First-principles data

| crystal | method | remark | result |
|---|---|---|---|
| film of Ta$_4$AlC$_3$(0001) [P6$_3$/mmc] on WC(10$\bar{1}$1) [P$\bar{6}$m2] | r²SCAN+rVV10 | - | work of separation 5.27 J/m²; shortest distance across 2.35 Å; contact potential 0.736 eV |
| film of CsAgO(100) [I4/m] on InP(110) [F$\bar{4}$3m] | r²SCAN+rVV10 | - | work of separation 0.589 J/m²; shortest distance across 2.09 Å; interface dipole -2.68 eV |
| Pt(111) [Fm$\bar{3}$m] contact to PbTe(100) [Fm$\bar{3}$m] | r²SCAN+rVV10 with HSE06 band edges | this method failed a lab check: a barrier's change between two metals on one substrate | hole barrier 0.661 eV |
| TeO$_3$(01$\bar{1}$2) [R$\bar{3}$c]/Te$_2$O$_5$(001) [P2$_1$] | r²SCAN+rVV10 with HSE06 band edges | - | valence offset (film less substrate) -0.828 eV; conduction offset (film less substrate) -1.02 eV |